When a bilayer of α-In2Se3-type Al2Te3 (fourfold side up) on α-In2Se3-type Al2Te3 (fourfold side down) with its upper layer shifted 5/12 of the cell's long diagonal from AbBcA AbCcA stacking (sites lettered from the bottom, anions in capitals, AbBcA BcAaB is at 1/3) is calculated with r2SCAN+rVV10 (remark: not checked against measurements), the energy relative to the AbBcA BcAaB stacking is 10.99 meV per unit cell and the van der Waals gap (distance between facing atomic planes) is 3.543 Å.
We ran r2SCAN+rVV10 on a bilayer of α-In2Se3-type Al2Se3 (fourfold side up) on α-In2Se3-type Al2Se3 (fourfold side down) with its upper layer shifted 5/12 of the cell's long diagonal from AbBcA AbCcA stacking (sites lettered from the bottom, anions in capitals, AbBcA BcAaB is at 1/3) (remark: not checked against measurements) and found that its energy relative to the AbBcA BcAaB stacking is 9.03 meV per unit cell and its van der Waals gap (distance between facing atomic planes) is 3.401 Å.